Relaxed structures from a DFT study of the recoil ejection of HCl from the surface of α-cristobalite SiO2(101) with 4.9 single silanols per nm², then modified (added HCl: 4.9 per nm²)

They can include metastable forms, forms that only their symmetry keeps from distorting, and reference structures, such as a clean host or a free molecule. Many lattices were held, and may come from another functional. Learned potentials proposed many of the starting structures, and made any amorphous part.

A slab (8 Cl, 24 H, 64 O and 32 Si atoms), relaxed in r2SCAN with the first 40 atoms held:
128
Lattice="12.8567 0 0 -2.0524 12.6918 0 0 0 24.4" pbc="T T F"
H 7.08 2.814 2
H 3.353 5.987 2
H -0.375 9.16 2
H 8.755 12.333 2
H 1.73 0.184 2.474
H 10.859 3.357 2.474
H 7.132 6.53 2.474
H 3.405 9.703 2.474
O 5.86 1.102 3.332
O 2.133 4.275 3.332
O 11.262 7.448 3.332
O 7.535 10.621 3.332
Si 6.589 2.542 3.355
Si 2.862 5.715 3.355
Si -0.866 8.888 3.355
Si 8.264 12.061 3.355
Si 2.254 0.295 3.843
O 9.267 0.518 3.773
Si 11.383 3.467 3.843
O 5.539 3.691 3.773
Si 7.656 6.64 3.843
O 1.812 6.864 3.773
Si 3.929 9.813 3.843
O 10.941 10.037 3.773
O 0 2.816 3.898
O 9.129 5.989 3.898
O 5.402 9.162 3.898
O 1.675 12.335 3.898
Si 5.232 0.017 4.345
O 2.383 1.84 4.29
Si 1.505 3.19 4.345
O 11.512 5.013 4.29
Si 10.634 6.363 4.345
O 7.785 8.186 4.29
Si 6.907 9.536 4.345
O 4.058 11.358 4.29
O 7.806 2.577 4.414
O 4.078 5.75 4.414
O 0.351 8.923 4.414
O 9.481 12.096 4.414
Si 9.105 1.721 4.843
Si 5.377 4.89 4.849
Si 1.65 8.067 4.843
Si 10.779 11.236 4.849
O 10.407 2.676 4.864
O 6.676 5.852 4.865
O 2.953 9.022 4.864
O -0.778 12.198 4.865
O 5.262 0.641 5.849
O 1.501 3.783 5.849
O 10.664 6.987 5.848
O 6.903 10.129 5.849
O 8.924 1.13 6.332
O 5.201 4.287 6.338
O 1.469 7.476 6.332
O 10.603 10.633 6.338
Si 4.793 0.374 7.374
Si 1.068 3.543 7.381
O 9.478 5.275 7.386
Si 10.195 6.72 7.374
Si 6.47 9.889 7.381
O 2.023 11.621 7.387
O 0.363 2.106 7.545
O 5.765 8.452 7.546
O 11.066 0.603 7.789
Si 9.6 1.277 7.794
O 7.365 3.782 7.793
Si 5.881 4.415 7.803
O 3.611 6.949 7.788
Si 2.145 7.623 7.793
O -0.089 10.128 7.793
Si -1.574 10.76 7.803
O 3.743 1.493 7.875
O 0.032 4.68 7.859
O 9.145 7.839 7.875
O 5.435 11.027 7.859
O 9.766 2.825 8.223
O 2.312 9.171 8.223
O 2.357 3.639 8.344
Si 8.845 4.14 8.333
O 5.992 5.959 8.252
O 7.759 9.986 8.344
Si 1.39 10.486 8.333
O -1.462 12.304 8.252
O 6.039 0.415 8.405
Si 12.53 0.927 8.388
O 11.441 6.761 8.405
Si 5.075 7.273 8.388
O 8.636 0.539 8.846
O 1.182 6.884 8.845
Si 3.606 2.765 8.868
O 4.975 3.604 8.858
Si -0.111 5.931 8.869
Si 9.008 9.111 8.868
O 10.377 9.95 8.859
Si 5.291 12.277 8.869
O 12.415 1.381 9.958
O 4.96 7.727 9.958
Cl 8.791 4.766 10.254
Cl 1.336 11.112 10.254
O 3.229 2.348 10.401
O -0.249 5.338 10.388
O 8.631 8.693 10.401
O 5.153 11.684 10.388
H 11.894 0.744 10.543
H 4.438 7.09 10.543
H 0.293 2.39 10.713
H 5.694 8.735 10.712
H 1.826 2.964 10.95
H 0.522 4.032 10.894
H 7.228 9.309 10.949
H 5.924 10.377 10.894
H 3.924 2.441 11.091
H -0.115 5.992 11.115
H 9.325 8.786 11.092
H 5.288 12.337 11.116
O 0.858 3.123 11.185
O 6.26 9.468 11.185
Cl 3.37 5.716 11.439
Cl 8.773 12.061 11.439
H 9.321 0.356 12.183
H 4.56 4.337 12.215
H 1.867 6.708 12.179
H 9.959 10.681 12.218
Cl 8.181 0.972 12.546
Cl 0.727 7.326 12.539
Cl 5.26 3.247 12.554
Cl 10.656 9.589 12.558
